{"compound": "monoclinic GeN8Si4Zr", "space_group": "Pm, No. 6", "method": "PET-MAD-S 1.6+D3(BJ) (machine-learned potential)", "remark": "doubtful: the cell and its end members may not have kept one structure", "energy of mixing from GeSi2N4 and ZrSi2N4 in the P21/m structure [meV/atom]": 45.72}